ordered Hf0.5Zr0.5B2 [Immm], on the lattice of HfTaB4 | GGA-PBEsol | density of electronic states g(E) within roughly 0.2 eV on either side of the Fermi level 0.101 states/eV per atom | Drude plasma energy ħω_p averaged over directions 4.675 eV | product of resistivity and electron mean free path, averaged over directions 21.80 10⁻¹⁶ Ω m²